Calculated properties

ωB97M-V//ωB97X-D3(BJ) run on the gas-phase reaction Mo(CO)5 + Si(OH)(OSiH3)3 → MoH(OSi(OSiH3)3)(CO)5, second reactant: a molecular model of a lone silanol; surface modeled: silica (remark: not checked against measurements; the path may end in a higher isomer of the product) finished: reaction enthalpy ΔHr (298 K) = -35.4 kJ/mol, Gibbs free energy of the products relative to the reactants at 100 °C and 1 bar = 37.3 kJ/mol, Gibbs free energy of the products relative to the reactants at 200 °C and 1 bar = 57.7 kJ/mol, Gibbs free energy of the products relative to the reactants at 300 °C and 1 bar = 78.1 kJ/mol, Gibbs free energy of the products relative to the reactants at 400 °C and 1 bar = 98.5 kJ/mol
ωB97X-D3(BJ) run on ligand exchange between Ti(CH3)Cl3 and SiH3N(CH3)2 to give Ti(N(CH3)2)Cl3 and SiH3CH3 in the gas phase finished: ΔrS(298 K, 1 bar) = -12.4 J/(mol K), change in zero-point energy on reaction = 2.7 kJ/mol
r2SCAN+rVV10 run on clean (110) surface of InP, etch step (*P)2(*PBr)InBr → the surface without it + InBr(g) (InBr leaving; once the site has reacted with 1 Br2), A = 1.47 nm² per surface cell (remark: not checked against measurements; a lower path may exist; a spin crossing wasn't calculated) finished: forward activation energy = 2.52 eV, effective barrier including desorption, defined as the largest rise from any state to a later state = 2.83 eV
HSE06 run on BN [F-43m], C on N's site next to C on N's site, charge -1, spin 1/2, about C2v symmetry, nucleus: B with 3 N at 1.56 to 1.59 Å and 1 C at 1.61 Å, 1.61 Å from the atom with the most spin, mean of 2 alike (remark: in a test radical the isotropic part was over 25% off the all-electron value) finished: smallest-magnitude principal value of the ¹¹B hyperfine tensor = 32.7 MHz, principal ¹¹B hyperfine coupling constant with the second-largest absolute value = 33.1 MHz, largest-magnitude principal value of A(¹¹B) = 57.7 MHz, core-polarization correction to the ¹¹B Fermi-contact hyperfine coupling = -7.02 MHz
HISS run on F_O defect in a-In-Ga-Zn-O with a cation ratio of In:Ga:Zn = 1:4:1, in place of an O atom that had two Ga neighbors at 1.82 and 1.83 Å and one Zn neighbor at 2.02 Å (remark: a learned potential made the glass; not checked against measurements; one site in one model; one of its charges may have a lower form; the ion has left its site, so it's more like an interstitial near a neutral vacancy; it settled at another place or with other bonds; includes a lasting rearrangement of the glass) finished: (+1/-1) level's depth below the conduction band minimum = -0.23 eV
r²SCAN run on amorphous In-Ga-Zn oxide (In:Ga:Zn = 5:1:3), O atom (bonded to 3 In and 1 Zn; 2.24 Å from the defect) at interstitial H (charge -1; as H on metal; nearest metals In at 1.8 Å, In at 2.0 Å, Zn at 2.5 Å, Zn at 2.7 Å and In at 2.9 Å) (remark: such values missed their lab check; a learned potential made the glass; usually not the lowest form at this charge) finished: C_Q(¹⁷O) = 1.39 MHz, quadrupolar asymmetry parameter ηQ = 0.71
LAK on r2SCAN geometries run on amorphous In-Ga-Zn oxide (In:Ga:Zn = 2:1:1), O atom (bonded to 2 In, 1 Ga and 1 Zn; 3.35 Å from the defect) at an O vacancy holding two H (charge 0; as two H on metals; the missing O was bonded to 3 In; nearest metals In at 1.9 Å, In at 2.1 Å, In at 2.3 Å, In at 3.1 Å and Ga at 3.4 Å) (remark: such values missed their lab check; a learned potential made the glass) finished: C_Q(¹⁷O) = -2.47 MHz
harmonic transition-state theory on RPBE//rev-vdW-DF2 run on CH3CH2I* dissociation to C2H5* + I* on CO/Mo(110) with 10.7 CO species/nm², lateral cell area: 1.12 nm² (remark: the reactant is unbound in this method, so this means little) finished: decadic logarithm of the forward rate coefficient in s⁻¹ at 200 °C = -1.9, decadic logarithm of the forward rate coefficient in s⁻¹ at 300 °C = 0.8, decadic logarithm of the forward rate coefficient in s⁻¹ at 400 °C = 2.6
RPBE run on cubic zinc telluride (ZnTe) [No. 216], under (111)[11-2] shear, all other stress components relaxed finished: true shear stress τ at γ = 1.4% = 0.23 GPa, true shear stress τ at γ = 3.5% = 0.57 GPa, true shear stress τ at γ = 7% = 1.07 GPa, true shear stress τ at γ = 10.5% = 1.51 GPa, true shear stress τ at γ = 14% = 1.88 GPa, true shear stress τ at γ = 17.5% = 2.19 GPa
PBEsol ΔSCF on r2SCAN+rVV10 geometries run on clean (110) surface of GaAs, O atom (bonded to C) of intact adsorbed CO, coverage = 0.74/nm2 (remark: its lab check passed, but had no case like this; less sure, as electrons probably drifted into a level that the hole pulls down) finished: O 1s BE (vs. E_vac of the adsorbate-free surface, one-point calibration to experiment) = 539.05 eV
r2SCAN+rVV10 run on bare Ru(0001), band of the C-H stretch of CH3 bonded to N (the 2nd highest in wavenumber of 4 such; 4 modes per cell) at the reacting site after the step Ti(NMe2)4 → Ti(NMe2)3* + NMe2*, 1.0 nm² cell (remark: such values missed their lab check in r2SCAN+rVV10; the product may have lower forms) finished: harmonic vibrational frequency of the band's lowest mode = 2940 cm⁻¹, ν̃_harm of the band's highest-wavenumber component = 2968 cm⁻¹
HSE06 run on HfSiO4 [I41/amd], Sc on Hf's site, net spin 1 μB at charge 0 and 0 μB at charge -1 (remark: the same atoms are lower as another defect; from an extrapolated curve; such values missed their lab check) finished: Franck–Condon shift dFC in charge state 0, from the geometry of charge state -1 = 0.99 eV, Huang–Rhys factor for lattice relaxation after the charge-state change -1 → 0, evaluated in charge state 0 = 26
ωB97M-V/SMD//B3LYP-D4 run on Ge-Si bond oxidation by H2O2 + HF in water (SiGe, cluster model GeH3-SiH3), microsolvated by 3 additional waters, 1 M etchant with its components preassociated, oxidation via a stepwise route (remark: this method missed its lab check; ωB97M-V's barriers for Ge and SiGe are far above those from measured etch rates) finished: gas-phase electronic contribution to ΔG‡ at 25 °C = 111.5 kJ/mol, ΔΔG‡_solv (continuum model, 25 °C) = -25.2 kJ/mol, ZPE correction to the activation free energy at 25 °C = -4.8 kJ/mol, thermal enthalpy contribution to ΔG‡ at 25 °C = 0.6 kJ/mol, −TΔS‡ at 25 °C = 46.3 kJ/mol
RPBE at r2SCAN's lattice run on m-hafnium dioxide, S–Ba defect pair (S_O–Ba_Hf), C1-symmetric defect at the 3-fold O site, q = +4 finished: mean separation of the defect's sulfur atom from 3 neighbouring oxygen atoms = 1.571 Å
PBEsol on HSE06 geometries run on wurtzite GaN [P63mc], Ca on Ga's site next to interstitial Li, charge +1, spin 1/2, about Cs symmetry, nucleus: Ca with 5 N at 2.17 to 2.88 Å and 1 Li at 2.47 Å, part of the defect, 2.17 Å from the atom with the most spin (remark: the isotropic part lacks core polarization) finished: ⁴³Ca Fermi-contact hyperfine constant = 0.44 MHz, anisotropic ⁴³Ca hyperfine constant b (A∥ = a + 2b) = -6.91 MHz
HSE06 run on cubic zinc(II) selenide, selenium divacancy (v_Se–v_Se), ground-state configuration in each charge state (remark: not checked against measurements) finished: minimum dE_f/dε over defect orientations for biaxial tensile strain in the (001) plane, charge state 0 = 47 meV/%, (dE_f/dε_∥)_max over orientations, (001) biaxial strain, tension positive, q = 0 = 99 meV/%, dE_f/dε for uniaxial stress ∥ [110] (ε > 0 in tension, q = 0, min. over orientations) = 12 meV/%, rate of change of the formation energy with uniaxial-stress tensile strain along [110], q = 0, highest value over orientations = 75 meV/%
r2SCAN+rVV10//rev-vdW-DF2 run on CH3N(CH3)CH2CH2NCH3* → CH3N(CH3)CH2CHNCH3* + H* on the Al-terminated Ni2Al3(10-11) surface (remark: not checked against measurements) finished: ΔEr (each adsorbed species calculated separately) = -0.22 eV
PBEsol on r2SCAN+rVV10 geometries run on anatase TiO2 with 1 Sc for Ti and 1 P for Ti in 16 formula units, lowest arrangement found, stress-free, space group P1, the ideal anatase cell's axes a ≤ b (remark: not checked against measurements) finished: a-axis Born effective charge averaged over the Ti atoms = 6.77 e, average Z*bb(Ti) = 6.01 e, average c-axis Born charge of titanium = 5.33 e, a-axis Born effective charge averaged over the Sc atoms = 3.16 e, average Z*bb(Sc) = 4.75 e, average c-axis Born charge of scandium = 5.06 e
RPBE run on orthorhombic dinickel silicide (Ni2Si) [No. 62], Co2Si structure with b < a < c, under uniaxial tensile stress in the [001] direction (remark: the same calculation in r2SCAN missed its lab check) finished: ideal strength in tension (first peak of the true stress vs. strain curve) = 13.0 GPa
CCSD(T)//ωB97X-D3(BJ) run on gas-phase ligand exchange between GeH3CH3 and Al(CH3)3 to form GeH2(CH3)2 and AlH(CH3)2 (remark: not checked against measurements; its basis overbinds saddles with such heavy atoms, so the barrier is probably too low) finished: singlet TS enthalpy relative to isolated reactants (T = 298 K) = 104.8 kJ/mol
ωB97X-D3(BJ) run on gaseous MoO2(OOH)F finished: μ = 2.69 D
transition-state theory on RPBE//r2SCAN+rVV10 run on (101) face of α-cristobalite (SiO2) bearing 4.9 single silanols (≡Si–OH) per square nanometre, reaction O-SiH2(NMe2)* + H2O → O-SiH2(OH)* + HNMe2 (co-reactant's ligand exchange; following O-H* + SiH2(NMe2)2 → O-SiH2(NMe2)* + HNMe2; the grafted Si is bonded to one O of the surface), lateral cell size 1.63 nm² (remark: r2SCAN+rVV10 missed its lab check on barriers) finished: lg(k/s⁻¹) for passage over the barrier from the adsorbed state at 300 °C = 4.3, lg(k/s⁻¹) for passage over the barrier from the adsorbed state at 400 °C = 5.3
rev-vdW-DF2 run on the reaction Ni(tmeda)(CH3)Cl* → Ni(tmeda)Cl* + CH3* on Ni(111), tmeda: tetramethylethylenediamine (remark: this method puts whole depositions too far uphill) finished: ΔEr (each adsorbed species calculated separately) = -0.91 eV
DD-PBE0 on HSE06 geometries run on alpha-aluminium oxide [No. 167], N–Ca defect pair (N_O–Ca_Al), charge +1, spin 1/2, about C1 symmetry, nucleus: N with 1 O at 1.42 Å, 2 Al at 1.88 to 1.90 Å and 1 Ca at 2.40 Å, part of the defect and with the most spin (remark: this charge is never the stable one) finished: a_iso(¹⁴N) = 32.7 MHz, ¹⁴N anisotropic hyperfine constant b (A∥ = a + 2b) = 35.2 MHz, ¹⁴N NQCC = -6.81 MHz, atomic spin population (Voronoi partitioning) = 0.617 electrons